First-principles data

[r2SCAN+rVV10] Ba₆RhAs₂Br₃ [C2/m, #12]: mean Bader charge (Ba) = 1.30 e, mean Bader charge (Rh) = -1.59 e, mean Bader charge (As) = -1.83 e, mean Bader charge (Br) = -0.86 e
[r2SCAN+rVV10] PbThI₆ [P3̄1c, #163]: bulk modulus = 18 GPa
[r2SCAN] Zr₄O [Cmce, #64]: interband ε2 (3 eV) = 13, interband ε2 (5 eV) = 8.4
[r2SCAN+rVV10] VMoS₄ [P6̄m2, #187]: bulk modulus = 54 GPa
[r2SCAN] HfNbO₄ [P2₁/c, #14]: shear modulus = 87.0 GPa, Young's modulus = 232 GPa, Poisson ratio = 0.33, density = 7.55 g/cm³, hydrostatic bulk modulus = 234 GPa, universal anisotropy index = 1.9
[r2SCAN] Fe₄RhAl₅ [Pmmm, #47]: states at the Fermi level per eV per atom of its element (Fe 3d) = 0.40, states at the Fermi level per eV per atom of its element (Rh 4d) = 0.45, states at the Fermi level per eV per atom of its element (Al 3p) = 0.12
[r2SCAN shifted to the HSE06 gap] Cs₂Cu₃ZrF₁₂ [P2₁/m, #11]: onset of direct absorption at 1 per μm = 4.23 eV, calculated onset above band gap = 0.09 eV, onset of direct absorption at 10 per μm = 5.66 eV, direct absorption at 589 nm = 0.00 per μm, efficiency of an ideal solar cell 0.5 μm thick by direct absorption = 0.0 %
[r2SCAN] LaCo₃ [R3̄m, #166]: interband ε2 (3 eV) = 17, interband ε2 (5 eV) = 5.6
[r2SCAN] TaCo₃B₂ [Imma, #74]: mean Bader basin volume (Ta) = 12.9 Å³, mean Bader basin volume (Co) = 10.0 Å³, mean Bader basin volume (B) = 7.4 Å³
[r2SCAN] MnPdPt₂ [I4/mmm, #139]: states at the Fermi level per eV per atom of its element (Mn 3d) = 0.36, states at the Fermi level per eV per atom of its element (Pd 4d) = 1.28, states at the Fermi level per eV per atom of its element (Pt 5d) = 1.08
[r2SCAN+U] Ca₃FeRhO₆ [R3̄c, #167]: nearest neighbours (Rh–O) = 2.02 Å, nearest neighbours (Fe–O) = 2.08 Å, nearest neighbours (Ca–O) = 2.31 Å
[r2SCAN] ThMgSn [I4/mmm, #139]: states at the Fermi level = 0.37 per eV per atom
[r2SCAN] BaAg [Pm3̄m, #221]: states at the Fermi level = 0.94 per eV per atom
[r2SCAN] Lu2(CN2)3 [R-3c]: bulk modulus = 85 GPa
[r2SCAN] NaCr2PaO8 [I-4m2]: mean Bader basin volume (Na) = 7.7 Å³, mean Bader basin volume (Cr) = 7.6 Å³, mean Bader basin volume (Pa) = 15.2 Å³, mean Bader basin volume (O) = 14.9 Å³
[HSE06] AlGeO₃ [P3̄1m, #162]: calculated least direct gap = 5.04 eV, calculated band gap with spin-orbit coupling = 5.04 eV